Computed values

Within r2SCAN + SOC, CaPdIn2 in Cmcm (r2SCAN structure, axes a < c < b) is found to have a product ρλ of resistivity and mean free path (constant mean free path, along a) of 15.8 ×10⁻¹⁶ Ω m², a product ρλ of resistivity and mean free path (constant mean free path, along b) of 21.6 ×10⁻¹⁶ Ω m², a product ρλ of resistivity and mean free path (constant mean free path, along c) of 13.0 ×10⁻¹⁶ Ω m² and a product ρλ of resistivity and mean free path (constant mean free path, from the conductivity's mean over directions) of 16.1 ×10⁻¹⁶ Ω m².
Within DFT-HSE06, the point defect Sn(Al) in alpha-Al2O3 in R-3c (charge 0, spin 1/2, about C3 symmetry, nucleus: Al with 6 O at 1.85 to 2.01 Å, 4.94 Å from the atom with the most spin, mean of 3 alike) (remark: this charge is never the stable one; the isotropic part lacks core polarization) is found to have an isotropic ²⁷Al hyperfine coupling a of 3.80 MHz and an axial ²⁷Al hyperfine coupling b (A∥ = a + 2b) of 0.23 MHz.
Within r2SCAN + T-matrix and Boltzmann transport, the point defect Li(C) in zinc-blende SiC (charge +3, Li relaxed off the site, like an interstitial beside a vacancy, no free-carrier scattering, 1e20 defects/cm³) (remark: this method missed its lab check on dopants that give free carriers; the defect's scattering is probably a little low; may not be converged in the phonon mesh) is found to have a lattice thermal conductivity at 300 K (free paths limited by boundaries to 20 nm) of 27.5 W/(m K), a lattice thermal conductivity at 300 K (free paths limited by boundaries to 100 nm) of 55.2 W/(m K) and a lattice thermal conductivity at 300 K (free paths limited by boundaries to 1000 nm) of 91.7 W/(m K).
V_O near an interface of HfO2/SiO2/Si(001) (2.2 Å into the amorphous SiO2 from interface 4, the lower (001) face of Si against SiO2, at a site bonded to 2 Si) was studied in DFT-r2SCAN (remark: one site in one model; shallow levels aren't counted), where its stable charge across the gap of Si equals 0.00 e.
Within detailed balance with unit sticking on rev-vdW-DF2, adsorbed SiF2 on Si-terminated NiSi2(111) (remark: this method missed its lab check on binding energies) is found to have a log10 of the desorption rate constant in s⁻¹ (200 °C) of 2.5, a log10 of the desorption rate constant in s⁻¹ (300 °C) of 4.9 and a log10 of the desorption rate constant in s⁻¹ (400 °C) of 6.6.
Within DFT-r2SCAN, an In atom (bonded to 6 O; 3.68 Å from the defect) at an O vacancy holding one H (charge +1; as H on metal; the missing O was bonded to 3 In; nearest metals In at 2.0 Å, In at 2.1 Å, In at 2.2 Å, In at 3.7 Å and In at 3.7 Å) in a-InGaO (In:Ga = 3:1) (remark: such values missed their lab check, which had only other elements; a learned potential made the glass) is found to have a quadrupole coupling C_Q of ¹¹⁵In of -246 MHz and a field-gradient asymmetry η of 0.36.
O-site N in amorphous In-Ga mixed oxide ([In]:[Ga] = 1:5) (at an O site originally bonded to Ga at 1.82 Å, Ga at 1.85 Å, In at 2.13 Å, Fermi level at the conduction band minimum, against ½N2 and ½O2) was studied in HISS (remark: a learned potential made the glass; not checked against measurements, and a related check on crystals missed; one site in one model), where its formation energy (charge +1) equals 6.96 eV and its formation energy (charge -1) equals 3.33 eV.
Within r2SCAN+rVV10, a free-standing ZrO2 slab (parent phase: antipolar orthorhombic Pbca, orientation: (001), cation layers: 6) (indexed on a 10.1 × 5.3 × 5.1 Å cell, in-plane lattice relaxed, with areas as cut, bare) (remark: this method missed its lab check) is found to have a change from the bulk in the spacing between cation layers 1 and 2 (counted from the surface, mean of both faces) of -1.3 %, a change from the bulk in the spacing between cation layers 2 and 3 (counted from the surface, mean of both faces) of 0.3 % and a change from the bulk in the spacing between cation layers 3 and 4 (counted from the surface, mean of both faces) of 0.1 %.
the surface reaction Al(N(CH3)2)(C5H5)* → Al(N(CH3)2)* + C5H5* on IrAl(110) (Al/Ir termination) was studied in harmonic transition-state theory on optB88-vdW//rev-vdW-DF2 (remark: the same calculation in rev-vdW-DF2 missed its lab check on barriers), where its log10 of the forward rate constant in s⁻¹ (200 °C) equals 10.0, its log10 of the forward rate constant in s⁻¹ (300 °C) equals 10.6, its log10 of the forward rate constant in s⁻¹ (400 °C) equals 11.1 and its log10 of the backward rate constant in s⁻¹ (300 °C, per site at unit coverages) equals 9.6.
the gas-phase DI process e⁻ + SiH3OO → 2e⁻ + O2⁺ + SiH3 (parent molecule: silylperoxyl radical) was studied in B2GP-PLYP-D3(BJ)//ωB97X-D3(BJ) (remark: not checked against measurements), where its thermochemical threshold energy at 0 K equals 14.16 eV.
Within HSE06-D3(BJ)//r2SCAN+rVV10, the reaction O-H* + MoCl5 → O-MoCl4* + HCl at a full inhibitor layer of butylphosphonic acid (bound by BuPO3H2 + OH* → PC4H10O3* + H2O; 3.4 per nm²) on non-crystalline SiO2 with 4.1 surface OH groups per square nanometer (1.45 nm² cell) (remark: not checked against measurements; a higher saddle may lie on the way; from a constrained structure, not a true saddle; one patch of a glass that a learned potential made; the slab has a lower form) is found to have a transition-state energy (relative to the separated reactants) of 2.37 eV, an activation barrier (from the adsorbed state) of 3.27 eV and a shift of the transition-state energy by the inhibitor (inhibited less uninhibited surface, each at its best site) of 2.88 eV.
Tricarbonyl(trimethylenemethane)ruthenium adsorbed on a full inhibitor layer of aniline (bound by aniline → C6H6N* + ½ H2; 4.5 per nm²), less one molecule per cell, on pristine TiN(100) (1.78 nm² cell, gas at 10 Pa) was studied in transition-state theory on optB88-vdW//r2SCAN+rVV10 (remark: not checked against measurements; with estimated vibrations), where its log10 of the equilibrium fractional coverage by the intact molecule, ignoring reactions (250 °C) equals -9.6.
Within optB86b-vdW, a 5-layer stack of MoS2 in AbA CaC AbA CaC AbA stacking (sites lettered from the bottom, anions in capitals) (remark: not checked against measurements) is found to have a valence band maximum relative to the vacuum above of -5.524 eV and a conduction band minimum relative to the vacuum above of -4.545 eV.
Within DFT-HSE06, S adatom on free-standing monolayer black phosphorus (remark: such sites, shapes and spins missed their lab check) is found to have a net spin moment (charge 0) of 0.0 μB, a distance from the S atom to its nearest neighbour, P (charge 0) of 1.94 Å, a height of the S atom above the sheet's outer atomic plane (charge 0) of 1.66 Å and a Bader charge of the S atom (charge 0) of -0.86 e.
Pb adatom on free-standing h-BN monolayer with one 90°-rotated bond (Stone-Wales defect) (where it lands from above, in a periodic sheet of 72 atoms) was studied in r2SCAN+rVV10 (remark: the atom heals the defect), where its highest filled level relative to the vacuum (on the atom's side) equals -4.77 eV and its lowest empty level relative to the vacuum (on the atom's side) equals -2.47 eV.
Within harmonic transition-state theory on r2SCAN+rVV10//rev-vdW-DF2, the reaction Mo(EtCp)2* + O* → Mo(cyclo[C(CH2CH2)CHCHCHCH])(EtCp)* + OH* on Mo(110) (remark: the same calculation in rev-vdW-DF2 missed its lab check on barriers) is found to have a log10 of the forward rate constant in s⁻¹ (200 °C, per site at unit coverages) of -2.8, a log10 of the forward rate constant in s⁻¹ (300 °C, per site at unit coverages) of -0.2, a log10 of the forward rate constant in s⁻¹ (400 °C, per site at unit coverages) of 1.7 and a log10 of the backward rate constant in s⁻¹ (300 °C, per site at unit coverages) of 5.4.
S solute at the Σ3 (112)[1-10] STGB in fcc Ir (one solute atom per 0.72 nm²) was studied in DFT-PBEsol (remark: only its sign in r2SCAN was checked against measurements), where its Rice-Wang change in the work of separation per solute atom (negative if embrittling) (solute at its most stable site on either fracture surface) equals -3.79 eV.
an O vacancy near the interface of amorphous HfO2 on amorphous SiO2 (0.3 Å into the amorphous HfO2 from interface 1, total charge 0, reaction: the O vacancy + H2 → 2 H on its cations) was studied in RPBE (remark: one path at one site in one model; the H2 is bound to the site; the reactants have a lower arrangement; not checked against measurements), where its forward barrier equals 0.23 eV and its reaction energy (final less initial state) equals -1.00 eV.
An O atom (bonded to 2 In and 1 Ga; 3.25 Å from the defect) at an O vacancy (charge +2; the missing O was bonded to 4 In; nearest metals In at 2.2 Å, In at 2.2 Å, In at 2.7 Å, In at 3.4 Å and In at 3.7 Å) in amorphous In-Ga-Zn-O (In:Ga:Zn = 4:1:1) was studied in HSE06 on r2SCAN geometries (remark: such values missed their lab check; a learned potential made the glass; includes a lasting rearrangement of the glass), where its quadrupole coupling C_Q of ¹⁷O equals 4.87 MHz.
The reaction Hf* + 4 F* + 3 C2H6(g) → Hf vacancy + HfF(C2H5)3(g) + 3 HF(g) at a top Hf atom (originally bonded to already come out onto the surface, 6.3 Å from its site, and has 6 F) on fluorine-terminated m-HfO2(-111) with a F surface density of 18.3 nm⁻² (in a rebuilt form of the surface, 1.31 nm² cell) was studied in HSE06-D3(BJ)//r2SCAN+rVV10 (remark: r2SCAN+rVV10 missed its lab check on which materials etch; the surface has many rebuilt forms, and lower ones may exist; the surface is metastable, as it has a lower form), where its overall reaction energy per atom removed equals 9.78 eV.
The Al vacancy at the intrinsic stacking fault on (111) in cubic Al in Fm-3m was studied in RPBE on rescaled r2SCAN geometries (VASP) (remark: not checked against measurements), where its segregation energy (on the site nearest the fault plane, negative if bound) equals -0.015 eV.
Y3Pd2Si3 in Cmcm (r2SCAN structure, axes a < b < c) was studied in HSE06 + Boltzmann transport with a constant mean free path (remark: not checked against measurements), where its transverse orbital magnetoresistance Δρ/ρ (averaged over three axes, with field times mean free path at 100 T nm) equals 1.3 %, its transverse orbital magnetoresistance Δρ/ρ (averaged over three axes, with field times mean free path at 1000 T nm) equals 31 %, its longitudinal orbital magnetoresistance Δρ/ρ (averaged over three axes, with field times mean free path at 100 T nm) equals 0.57 % and its longitudinal orbital magnetoresistance Δρ/ρ (averaged over three axes, with field times mean free path at 1000 T nm) equals 9.7 %.
Within DD-RSH-CAM, the point defect Mg(Ge) in zinc-blende GeSi (remark: a charge may not be stable) is found to have a zero phonon line (electron capture at charge 0) of 0.53 eV, a relaxation energy (electron capture at charge 0) of 0.11 eV, a mean phonon energy (electron capture at charge 0) of 42 meV, a lower bound on the Huang Rhys factor (electron capture at charge 0) of 2.6, a classical barrier to nonradiative capture (electron capture at charge 0) of 0.42 eV and an emission peak if radiative (electron capture at charge 0) of 0.43 eV.
Within DD-PBE0, interstitial H in amorphous In-Ga oxide (In:Ga = 1:2) (180-atom sample no. 2) (remark: a learned potential made the glass; the activation energy is too high, to judge by measurements) is found to have a long-range migration barrier from the deepest site (charge +1) of 1.35 eV.
Within scalar-relativistic r2SCAN, a free pair of neutral tin and lanthanum atoms (lowest electronic state found, the interaction energy over the bare nuclei's repulsion) (remark: not checked against measurements; r2SCAN's free La atom has a configuration that isn't the lowest in CCSD(T)) is found to have a screening function (2 Å apart) of 0.000250, a screening function (2.2 Å apart) of 3.59e-05, a screening function (2.4 Å apart) of -7.99e-05 and a screening function (2.6 Å apart) of -0.000133.
A Zn atom (bonded to 4 O; 2.45 Å from the defect) at an O vacancy holding two H (charge +2; as one H on metal and a hydroxyl; the missing O was bonded to 2 Ga and 1 Zn; nearest metals Ga at 1.8 Å, Zn at 2.0 Å, Ga at 2.7 Å, Zn at 3.1 Å and Zn at 3.6 Å) in amorphous InGaZnO4 of low density (5.24 g/cm³) was studied in LAK on r2SCAN geometries (remark: such values missed their lab check; a learned potential made the glass), where its quadrupole coupling C_Q of ⁶⁷Zn equals -31.9 MHz.
CH3CH* → CH2CH* + H* on the Si-terminated CoSi2(111) surface was studied in RPBE//rev-vdW-DF2, where its activation barrier from the adsorbed reactant equals 1.18 eV.
Within DFT-HSE06, the point defect Ba(Hf) in monoclinic HfO2 in P21/c (remark: the host's gap may be too narrow) is found to have a transition level above valence band (-1/-2) of 1.50 eV and a transition level below conduction band (-1/-2) of 4.18 eV.
Within DD-PBE0 on HSE06 geometries, the point defect V(B) in cubic BN in F-43m (charge 0, spin 3/2, about Td symmetry, nucleus: B with 4 N at 1.56 Å, 2.88 Å from the atom with the most spin, mean of 12 alike) is found to have an isotropic ¹¹B hyperfine coupling a of -0.72 MHz, an axial ¹¹B hyperfine coupling b (A∥ = a + 2b) of 0.31 MHz, a quadrupole coupling eQVzz/h of ¹¹B of 0.01 MHz and a net spin on the atom (in its Voronoi cell) of -0.002 electrons.
Within r2SCAN+rVV10, polar orthorhombic (space group No. 29) HfO2 with Ce on 6.25% of cation sites, the dopants arranged to fill adjacent cation planes normal to c in turn (stress-free, Hf30Ce2O64 cell, single domain, axis 1 the long one and 3 along the polarization as counted from fluorite) (remark: not checked against measurements) is found to have an elastic constant C11 of 394 GPa, an elastic constant C22 of 409 GPa, an elastic constant C33 of 393 GPa, an elastic constant C23 of 136 GPa, an elastic constant C13 of 118 GPa and an elastic constant C12 of 157 GPa.
the elementary step SiH4(ads) + Cl(ads) → SiH3(ads) + HCl(ads) on C54-TiSi2(111) with Si termination was studied in RPBE//rev-vdW-DF2 (remark: not checked against measurements; a pose with a barely broken bond is lower), where its reaction energy (each species adsorbed separately) equals 0.62 eV.
orthorhombic TaSn2 in Fddd (r2SCAN structure, axes a < b < c) was studied in r2SCAN + SOC + Boltzmann transport with a constant relaxation time (remark: the same calculation in r2SCAN missed its lab check on Hall coefficients for a constant mean free path), where its ordinary weak-field Hall coefficient at 295 K (negative if electron-like) (field along a) equals -4.48 ×10⁻¹⁰ m³/C, its ordinary weak-field Hall coefficient at 295 K (negative if electron-like) (field along b) equals -4.25 ×10⁻¹⁰ m³/C, its ordinary weak-field Hall coefficient at 295 K (negative if electron-like) (field along c) equals -2.87 ×10⁻¹⁰ m³/C and its ordinary weak-field Hall coefficient at 295 K (negative if electron-like) (averaged over directions) equals -3.87 ×10⁻¹⁰ m³/C.